Calculated properties

According to r²SCAN+rVV10, a surface Si atom (bonded to 3 O, and to C of the adsorbate; 1.3 Å below the adsorbate-free surface's top heavy atom) beside reacted CO (inserted into a surface Si-O bond) on dried non-crystalline SiO<sub>2</sub> with strained, surface-exposed Si and free OH at an areal density of 1.4 nm⁻² (adsorbed at an areal density of 0.69/nm²) (remark: one small patch, and a learned potential made the glass; the surface is metastable, as it has a lower form; other products may be lower) has a smallest bonded Si–O distance of 1.63 Å, a maximum Si–O bond length of 1.66 Å and a surface–adsorbate Si–C bond length of 1.91 Å.